Relaxed structures from a DFT study of rock-salt MgO with 4 Cd for Mg in 16 formula units; one quasi-random cell, stress-free

They can include metastable forms, forms that only their symmetry keeps from distorting, and reference structures, such as a clean host or a free molecule. Many lattices were held, and may come from another functional. Learned potentials proposed many of the starting structures, and made any amorphous part.

A crystal, started in the rock salt structure (4 Cd, 12 Mg and 16 O atoms), relaxed in PBEsol with the lattice free:
32
Lattice="4.341 4.3487 4.3697 4.3437 4.3351 -4.3587 -4.368 4.3621 -4.3561" pbc="T T T"
O 2.162 8.675 -4.354
O 0.004 6.51 -4.253
Mg 2.182 6.474 -4.334
O 2.083 2.267 -2.18
Cd -2.16 4.339 -2.171
O 0.109 4.326 -2.181
Mg 2.157 4.339 -2.162
O 2.182 6.398 -2.177
Mg 0.002 6.486 -2.19
Mg 4.357 6.512 -2.159
O 4.471 8.565 -2.176
Cd 2.175 8.675 -2.178
Cd 4.345 10.84 -2.161
O 4.235 4.438 -2.056
O 0.005 6.396 -0.109
Mg 2.195 2.215 0.024
O 0.015 2.257 0.007
Mg 0.048 4.318 -0.016
O 2.184 4.326 0.005
Mg 4.329 4.336 0.021
Mg 2.224 6.437 -0.017
O 4.359 6.499 0.009
Mg 6.493 6.514 -0.018
Cd -0.022 8.695 0.003
O 2.305 8.679 0.009
Mg 4.386 8.657 0.031
O 6.43 8.67 0.011
O 4.256 4.32 2.079
O 2.189 2.255 2.184
Mg 2.188 4.316 2.17
O 2.292 6.385 2.189
Mg 4.356 6.522 2.171

A crystal, started in the rock salt structure (4 Cd, 12 Mg and 16 O atoms), relaxed in r2SCAN+rVV10 with the lattice free:
32
Lattice="4.3224 4.332 4.3562 4.3255 4.3159 -4.3432 -4.3543 4.3478 -4.3401" pbc="T T T"
Mg 2.171 6.446 -4.314
O 2.148 8.642 -4.337
O 0.001 6.486 -4.234
O 2.07 2.262 -2.171
Cd -2.157 4.323 -2.163
O 0.108 4.309 -2.172
Mg 2.144 4.323 -2.152
O 2.17 6.372 -2.168
Mg -0.002 6.46 -2.182
O 4.455 8.528 -2.167
Cd 2.162 8.645 -2.168
Cd 4.322 10.798 -2.152
Mg 4.336 6.488 -2.148
O 4.212 4.425 -2.043
O 0.002 6.368 -0.111
Mg 2.186 2.214 0.027
O 0.013 2.252 0.009
Mg 0.049 4.301 -0.018
O 2.173 4.31 0.006
Mg 4.307 4.32 0.024
Mg 2.218 6.407 -0.018
O 4.34 6.474 0.01
Mg 6.461 6.489 -0.02
O 2.299 8.645 0.012
Mg 4.368 8.622 0.036
O 6.4 8.635 0.014
Cd -0.025 8.663 0.005
O 4.234 4.302 2.069
O 2.179 2.248 2.177
Mg 2.178 4.299 2.163
O 2.284 6.357 2.183
Mg 4.336 6.499 2.164

A crystal, started in the rock salt structure (4 Cd, 12 Mg and 16 O atoms), relaxed in LDA with the lattice free:
32
Lattice="4.2919 4.2997 4.3203 4.2947 4.2857 -4.3092 -4.3196 4.3134 -4.3063" pbc="T T T"
Mg 2.157 6.4 -4.284
O 2.137 8.577 -4.305
O 0.003 6.436 -4.204
O 2.059 2.243 -2.155
O 0.108 4.277 -2.156
O 2.156 6.325 -2.152
Mg 0.002 6.413 -2.165
O 4.422 8.468 -2.151
Cd 2.15 8.578 -2.153
Cd -2.137 4.291 -2.147
Mg 2.132 4.29 -2.136
Mg 4.307 6.439 -2.133
Cd 4.295 10.718 -2.136
O 4.186 4.389 -2.031
O 0.004 6.323 -0.108
O 0.014 2.232 0.007
Mg 2.17 2.19 0.023
Mg 0.048 4.269 -0.016
O 2.159 4.277 0.005
Mg 4.279 4.288 0.021
Mg 2.199 6.365 -0.016
O 4.31 6.426 0.009
Mg 6.42 6.44 -0.017
Cd -0.023 8.598 0.004
O 2.28 8.581 0.009
Mg 4.336 8.559 0.031
O 6.357 8.572 0.011
Mg 2.163 4.267 2.146
O 4.207 4.271 2.055
Mg 4.307 6.448 2.146
O 2.165 2.23 2.159
O 2.267 6.312 2.165
